DFT results

Q: What does r2SCAN ΔSCF on r2SCAN+rVV10 geometries give for a Si atom (in H2Si2; bonded to H and Si, and to 4 Ta of the surface; one of 2 alike) of reacted Si2H6 (split into H2Si2 (on Ta) and 4 × H (on Ta)) on bare (110)-oriented tantalum surface (surface coverage 0.81 nm⁻²) (remark: its lab check passed, but had no case like this; other products may be lower)?
A: The BE(Si 2p3/2) relative to the Fermi edge with single-line experimental calibration is 98.69 eV.

Q: What does HSE06 ΔSCF on r2SCAN+rVV10 geometries give for a Si atom (in SiH2; bonded to 2 H, and to 2 O of the surface) of the adsorbed product of the step O-H* + O-SiH2Cl* → (O)2SiH2* + HCl (earlier: SiH2Cl2 binds at O-H and loses Cl as HCl) on Si(100)-(2×1), with one OH and one H on each dimer, and every OH on the same side of the row (coverage 0.85 per nm²) (remark: its lab check passed, but had no case like this; the surface is metastable, as it has a lower form; the product may have lower forms)?
A: The Si 2p3/2 binding energy (referenced to the vacuum level of the adsorbate-free surface, calibrated to one measured line) is 106.43 eV and the ΔEB(Si 2p3/2) relative to the substrate line is 2.74 eV.

Q: What does r2SCAN ΔSCF on r2SCAN+rVV10 geometries give for a surface Si atom (bonded to O and 2 C, and to O of the adsorbate; 1.7 Å below the adsorbate-free surface's top heavy atom) beside reacted atomic O (turned into CH3O (with CH3 from the slab, on Si)) on amorphous SiO2 with 2.1 OSiMe3 and 2.1 OH per nm² (coverage 0.69 per nm²) (remark: its lab check passed, but had no case like this; one small patch, and a learned potential made the glass; the surface is metastable, as it has a lower form; other products may be lower)?
A: The Si 2p3/2 binding energy (referenced to the vacuum level of the adsorbate-free surface, calibrated to one measured line) is 106.31 eV, the ΔEB(Si 2p3/2) relative to the substrate line is -2.08 eV, the initial-state contribution to the Si 2p3/2 core-level shift relative to the substrate peak is -1.92 eV and the ΔBE_final(Si 2p3/2) vs. substrate peak is -0.16 eV.

Task: estimate the HSE06 ΔSCF on r2SCAN+rVV10 geometries result for a surface Si atom (bonded to Si and 2 Ge, and to Ga of the adsorbate; level with the adsorbate-free surface's top heavy atom) beside the adsorbed product of the step Si-H* + GaMe3 → Si-GaMe2* + CH4 on Si0.5Ge0.5(100)-(2×1) with the dangling bond of every dimer atom saturated by one H (surface coverage 0.82 nm⁻²) (remark: its lab check passed, but had no case like this; one random arrangement of the alloy; the product may have lower forms).
Answer: Si 2p3/2 binding energy (referenced to the vacuum level of the adsorbate-free surface, calibrated to one measured line) 103.82 eV and ΔEB(Si 2p3/2) relative to the substrate line -0.18 eV

Q: What does r2SCAN ΔSCF on r2SCAN+rVV10 geometries give for a surface Si atom (bonded to 2 Si and 4 Ti, and to W of the adsorbate; 0.1 Å above the adsorbate-free surface's top heavy atom; one of 2 alike) beside reacted WCl6 (split into Cl3W (on Si and Ti) and 3 × Cl (on Ti)) on clean C54-TiSi2(001) (surface coverage 0.64 nm⁻²) (remark: its lab check passed, but had no case like this; the thin slab distorts; the surface is metastable, as it has a lower form; other products may be lower)?
A: The BE(Si 2p3/2) relative to the Fermi edge with single-line experimental calibration is 98.87 eV, the ΔEB(Si 2p3/2) relative to the substrate line is -0.10 eV, the initial-state contribution to the Si 2p3/2 core-level shift relative to the substrate peak is -0.13 eV and the ΔBE_final(Si 2p3/2) vs. substrate peak is 0.03 eV.

Task: estimate the PBEsol ΔSCF on r2SCAN+rVV10 geometries result for a Si atom (in H2ISi; bonded to 2 H and I, and to P of the surface) of reacted SiH2I2 (split into H2ISi (on In and P) and I (on In)) on bare InP(110) (coverage 0.68 per nm²) (remark: its lab check passed, but had no case like this; other products may be lower).
Answer: Si 2p3/2 binding energy (referenced to the vacuum level of the adsorbate-free surface, calibrated to one measured line) 106.12 eV

Q: What does RPBE ΔSCF on r2SCAN+rVV10 geometries give for a surface Si atom (bonded to 4 Ni and Si, and to C of the adsorbate; 0.1 Å above the adsorbate-free surface's top heavy atom) beside intact adsorbed Cr(CO)6 on clean NiSi(010) (Pnma setting, b the shortest axis) (surface coverage 0.89 nm⁻²) (remark: its lab check passed, but had no case like this; the thin slab distorts; the surface is metastable, as it has a lower form; at best metastable, as a reacted form is lower)?
A: The BE(Si 2p3/2) relative to the Fermi edge with single-line experimental calibration is 99.17 eV and the ΔEB(Si 2p3/2) relative to the substrate line is -0.51 eV.

Task: estimate the r2SCAN ΔSCF on r2SCAN+rVV10 geometries result for a surface Si atom (bonded to 3 N, and to N of the adsorbate; 0.2 Å below the adsorbate-free surface's top heavy atom; one of 2 alike) beside intact adsorbed HfCp(NMe2)3 on pristine β-Si3N4(0001) (surface coverage 0.67 nm⁻²) (remark: its lab check passed, but had no case like this; the surface is metastable, as it has a lower form; partly dissociated, with a bond stretched by over 18%; at best metastable, as a reacted form is lower).
Answer: Si 2p3/2 binding energy (referenced to the vacuum level of the adsorbate-free surface, calibrated to one measured line) 106.96 eV, ΔEB(Si 2p3/2) relative to the substrate line 0.15 eV, initial-state contribution to the Si 2p3/2 core-level shift relative to the substrate peak 0.23 eV and ΔBE_final(Si 2p3/2) vs. substrate peak -0.08 eV

Task: estimate the HSE06 ΔSCF on r2SCAN+rVV10 geometries result for a Si atom (in Cl3Si; bonded to 3 Cl, and to O of the surface) of reacted SiCl4 (split into Cl3Si (on Hf and O) and Cl (on Hf)) on bare (001) surface of monoclinic HfO2 (surface coverage 0.95 nm⁻²) (remark: its lab check passed, but had no case like this; the surface is metastable, as it has a lower form; includes a rearrangement of the slab; other products may be lower).
Answer: Si 2p3/2 binding energy (referenced to the vacuum level of the adsorbate-free surface, calibrated to one measured line) 109.21 eV

Task: estimate the PBEsol ΔSCF on r2SCAN+rVV10 geometries result for a Si atom (in C8H23N2Si; bonded to 2 H and 2 N, and to O of the surface) of reacted SiH2(NEt2)2 (turned into C8H23N2Si (with H from the slab, on Ga and O)) on amorphous InGaZnO4 with 6.9 OH groups/nm² (surface coverage 0.43 nm⁻²) (remark: its lab check passed, but had no case like this; one small patch, and a learned potential made the glass; the surface is metastable, as it has a lower form; other products may be lower).
Answer: Si 2p3/2 binding energy (referenced to the vacuum level of the adsorbate-free surface, calibrated to one measured line) 105.98 eV

Task: estimate the PBEsol ΔSCF on r2SCAN+rVV10 geometries result for a surface Si atom (bonded to 3 C, and to S of the adsorbate; 0.1 Å above the adsorbate-free surface's top heavy atom) beside reacted H2S (split into SH (on Si) and H (on C)) on bare 4H-polytype SiC(11-20) (surface coverage 0.93 nm⁻²) (remark: its lab check passed, but had no case like this; other products may be lower).
Answer: Si 2p3/2 binding energy (referenced to the vacuum level of the adsorbate-free surface, calibrated to one measured line) 105.54 eV and ΔEB(Si 2p3/2) relative to the substrate line -0.03 eV

Q: What does r2SCAN ΔSCF on r2SCAN+rVV10 geometries give for a surface Si atom (bonded to 3 Co and 2 Si, and to Cl and Nb of the adsorbate; level with the adsorbate-free surface's top heavy atom; one of 2 alike) beside reacted NbCl5 (split into Cl3Nb (on Co and Si) and 2 × Cl (on Si)) on bare CoSi2(111), ending in a Si-Co-Si trilayer (coverage 0.91 per nm²) (remark: its lab check passed, but had no case like this; other products may be lower)?
A: The BE(Si 2p3/2) relative to the Fermi edge with single-line experimental calibration is 99.62 eV, the ΔEB(Si 2p3/2) relative to the substrate line is 0.23 eV, the initial-state contribution to the Si 2p3/2 core-level shift relative to the substrate peak is 0.18 eV and the ΔBE_final(Si 2p3/2) vs. substrate peak is 0.05 eV.